Simulation summary

r²SCAN gives a regular As-As bond near the Al$_{2}$O$_{3}$/As-terminated In$_{0.5}$Ga$_{0.5}$As(001) interface (1.2 Å into the In0.5Ga0.5As from interface 1, the upper As-terminated (001) face of In0.5Ga0.5As against Al2O3, total charge +1, reaction: among the atoms of As-H-As, a step that breaks As-As and As-H and forms As-As, O-H and Al-O) (remark: one path at one site in one model; the products have a lower arrangement; not checked against measurements) a reaction energy, ΔE of 2.08 eV.